Q: What does transition-state theory on RPBE give for a single Ta adatom at a close-packed step of fcc Co(100) (remark: the same calculation in r2SCAN+rVV10 missed its lab check on barriers; the adatom is metastable, as it's lower once it enters or rearranges the surface; the prefactor is assumed, and may be tenfold off)?
A: The rate per path of descending the step by exchange (25 °C) is 970 s⁻¹, the rate per path of descending the step by exchange (100 °C) is 69000 s⁻¹, the rate per path of descending the step by exchange (250 °C) is 8.9e+06 s⁻¹ and the rate per path of descending the step by exchange (400 °C) is 1.3e+08 s⁻¹.

Task: estimate the transition-state theory on r²SCAN+rVV10 result for the isolated Ti adatom on Mg(0001) at an A step (square microfacet) (remark: this method missed its lab check on barriers; the search for paths was incomplete; the adatom is metastable, as it's lower once it enters or rearranges the surface; a saddle lies slightly off the traced path; the prefactor is assumed, and may be tenfold off; only a scale, as the barrier is under 3 kT).
Answer: rate per path of descending the step by exchange (25 °C) 9.8e+11 s⁻¹, rate per path of descending the step by exchange (100 °C) 1.1e+12 s⁻¹, rate per path of descending the step by exchange (250 °C) 1.3e+12 s⁻¹ and rate per path of descending the step by exchange (400 °C) 1.4e+12 s⁻¹

Q: What does transition-state theory on RPBE with r²SCAN+rVV10's prefactor give for a single In adatom at a densely packed step edge of Pt(100) (remark: the same calculation in r2SCAN+rVV10 missed its lab check on barriers; the prefactor is assumed, and may be tenfold off)?
A: The rate per path of descending the step by exchange (25 °C) is 0.13 s⁻¹, the rate per path of descending the step by exchange (100 °C) is 69 s⁻¹, the rate per path of descending the step by exchange (250 °C) is 83000 s⁻¹ and the rate per path of descending the step by exchange (400 °C) is 4.3e+06 s⁻¹.

Task: estimate the transition-state theory on r²SCAN+rVV10 with PBEsol's prefactor result for one Fe adatom at the triangular-microfaceted B step of the Hf(0001) surface (remark: this method missed its lab check on barriers; the adatom is metastable, as it's lower once it enters or rearranges the surface; the program warned about an electronic state; functionals disagree on its spin; the slab's magnetism may be an artefact; the prefactor is assumed, and may be tenfold off).
Answer: rate per path of descending the step by exchange (25 °C) 9.6e+06 s⁻¹, rate per path of descending the step by exchange (100 °C) 1.4e+08 s⁻¹, rate per path of descending the step by exchange (250 °C) 3.2e+09 s⁻¹ and rate per path of descending the step by exchange (400 °C) 1.8e+10 s⁻¹

Task: estimate the transition-state theory on PBEsol result for one Ir adatom at the triangular-microfaceted B step of the Zr(0001) surface (remark: the same calculation in r2SCAN+rVV10 missed its lab check on barriers; the prefactor is assumed, and may be tenfold off).
Answer: rate per path of descending the step by exchange (25 °C) 6.6e+08 s⁻¹, rate per path of descending the step by exchange (100 °C) 3.6e+09 s⁻¹, rate per path of descending the step by exchange (250 °C) 2.4e+10 s⁻¹ and rate per path of descending the step by exchange (400 °C) 7e+10 s⁻¹

Task: estimate the transition-state theory on r²SCAN+rVV10 result for a single Ir adatom at an In-substituted A-type step of Ir(111), with every second edge atom replaced by In (remark: this method missed its lab check on barriers; the adatom is metastable, as it's lower once it enters or rearranges the surface; the added element's arrangement is assumed; the prefactor is assumed, and may be tenfold off; only a scale, as the barrier is under 3 kT).
Answer: rate per path of descending the step by exchange (400 °C) 1.6e+11 s⁻¹

Q: What does transition-state theory on RPBE with PBEsol's prefactor give for a single Co adatom at an A step (with a square microfacet) of Pd(111) (remark: the same calculation in r2SCAN+rVV10 missed its lab check on barriers; the adatom is metastable, as it's lower once it enters or rearranges the surface; the slab's magnetism may be an artefact; the prefactor is assumed, and may be tenfold off)?
A: The rate per path of descending the step by exchange (25 °C) is 4.5e+10 s⁻¹ and the rate per path of descending the step by exchange (100 °C) is 1.1e+11 s⁻¹.

Task: estimate the transition-state theory on RPBE with PBEsol's prefactor result for the isolated Au adatom on Ti(0001) at an A step (square microfacet) (remark: the same calculation in r2SCAN+rVV10 missed its lab check on barriers; the prefactor is assumed, and may be tenfold off).
Answer: rate per path of descending the step by exchange (25 °C) 5100 s⁻¹, rate per path of descending the step by exchange (100 °C) 260000 s⁻¹, rate per path of descending the step by exchange (250 °C) 2.3e+07 s⁻¹ and rate per path of descending the step by exchange (400 °C) 2.7e+08 s⁻¹